Computed values

Formula  Functional  Remark  n-type SBH [eV]  p-type SBH [eV]
LaBi (100)/KLaTe2 (10-14) interface  r²SCAN+rVV10 with HSE06 band edges  this method failed a lab check: a barrier's change between two metals on one substrate  0.59  1.37